Calculated properties

Sc4C2SSe [P-6m2], (11-20) surface, 6.9 Å film by r²SCAN+SOC => ionization potential 4.34 eV
LaBi2AlO6 [R3], neutral bismuth-site vacancy (site 1 of 2), 30-atom cell by r²SCAN => mean outward relaxation of the nearest neighbours around the defect 0.191 angstrom, largest atomic shift in the host crystal 0.386 angstrom
LaCu7O12 [Im-3] by optB88-vdW => DOS within ~0.4 eV of EF 0.458 states/eV per atom
YCuAl [P-62m] by HSE (remark: doubtful: it includes the strain energy of another functional's geometry) => enthalpy of formation -0.51 eV atom⁻¹
Sc7Te [Cmcm], chlorine atom occupying a tellurium lattice site, 1 in 4 by GGA-PBEsol (remark: doubtful: it relaxed to a cell whose proportions differ from the given one's by over 8%) => energy of substitution 0.32 eV
scheelite-type SrMoO4, gallium atom occupying a molybdenum lattice site, 1 in 4 by PBEsol+SOC => net magnetic moment of the simulation cell (spin only) 2.999 Bohr magnetons, maximum site-projected spin moment 0.556 Bohr magnetons, highest atom-resolved orbital moment mL in absolute value 0.005 Bohr magnetons
CuInSiTe4 [I-4], cadmium atom occupying an indium lattice site, 1 in 5 by DFT-LDA => energy of substitution 0.39 eV
ZrIBr2 [Amm2], S substituting for Br (site 1 of 3), 1 in 16 by PET-OMat-S+D3(BJ) (machine-learned potential) => energy of substitution 0.23 eV
Pt2AuGa2 (100) surface [P4/mbm], 11.1 Å film by GGA-PBEsol => workfunction 5.04 eV
Ti6Pt7Al16 [Fm-3m], cobalt atom occupying a platinum lattice site (site 1 of 2), 1 in 7 by PBEsol+DMFT => maximum PM-phase persistent d-shell moment 0.123 Bohr magnetons, instantaneous d-shell moment (maximum over sites) 1.653 Bohr magnetons
ZnVO3 (001) surface [Pnma], 5.0 Å film by PBEsol+DMFT => maximum PM-phase persistent d-shell moment 1.013 Bohr magnetons, instantaneous d-shell moment (maximum over sites) 1.592 Bohr magnetons
LaSeO3F [P21/m] by HISS => theoretical lowest direct bandgap 6.594 eV